## a (20-21) grain boundary in Ru with O for its tight atom
r2SCAN results
grain boundary segregation energy per defect: -0.94 eV
grain-boundary energy γ$_{GB}$: 0.38 J/m^2
excess volume: 0.539 angstrom

## Σ = 7 (123) CSL boundary in copper (cell multiplied by 2) with C in place of the tightly packed Cu atom
r²SCAN (on a learned potential's structure, mesh ang: 32) results
grain boundary segregation energy per defect: -0.47 eV
grain-boundary energy γ$_{GB}$: 0.79 J/m^2

## Σ5(210) copper grain boundary with sulfur occupying interstitial position 1
r²SCAN (on a learned potential's structure, mesh ang: 32) results
grain boundary segregation energy per defect: -1.20 eV
grain-boundary energy γ$_{GB}$: -0.34 J/m^2

## second variant of the Mo Σ17(530) GB with one vacancy at the open site and one at the tight site
PET-MAD (a learned potential) results
grain boundary segregation energy per defect: -2.80 eV
grain-boundary energy γ$_{GB}$: 1.785 J/m^2
excess volume: 0.168 angstrom